Formula & Space group & Method & Cell volume per atom [Å3/atom] \\
\hline
Bi$_2$SnO$_4$ & I4/mmm & optB86b-vdW & 18.1 \\
LiIn$_2$AsSe$_2$ & I-4m2 & r2SCAN+rVV10 & 26.5 \\
ZnV$_7$O$_{17}$ & C2/m & r2SCAN+U & 14.4 \\
LaW$_6$N$_9$ & P-62m & DFT-r2SCAN & 12.1 \\
ordered Ga$_{0.5}$Al$_{15.5}$Sb$_{19}$ & R3 & r2SCAN+rVV10 & 29.8 \\
NiHg4 & Im-3m & r2SCAN+rVV10 & 21.9 \\
V5O12 & P-1 & r2SCAN+U & 15.1 \\
LiIr$_2$Si & Fm-3m & BEEF-vdW & 12.3 \\